[r2SCAN] BaRhSi (Pnma): width of the hyperbolic energy window = 0.00 eV, C* = 2, lightness in CIE L*a*b* colour space = 67, redness (a*) = 2, b* = 2, minimum plasma energy over polarizations = 1.33 eV